DFT results

When B1 C1 Fe2 Sc1 (space group Cmcm) is calculated with r²SCAN, the plasma energy is 2.55 eV, the rms Fermi velocity ⟨v_F²⟩^(1/2) is 2.83 ×10⁵ m/s, the interconnect figure of merit ρλ is 23.6 ×10⁻¹⁶ Ω m², the minimum plasma frequency is 1.49 eV, the ωp,max is 3.05 eV and the ρλ along the most favorable axis is 17.1 ×10⁻¹⁶ Ω m². We ran r²SCAN on Ga1 Mg3 Mn2 (space group Fd-3m) and found that its Bader partial charge averaged over Mg sites is 1.32 e, its Bader partial charge averaged over Mn sites is -1.31 e and its Bader partial charge averaged over Ga sites is -1.34 e. When As1 Ge1 La1 Ru2 (space group I4mm) is calculated with r²SCAN, the (ρλ)_max (worst transport axis) is 25.7 ×10⁻¹⁶ Ω m². When Ag3 Ca2 Sn1 (space group Fmmm) is calculated with r²SCAN, the interband ε2 at 3 eV is 4.8 and the interband ε2 at 5 eV is 4.5.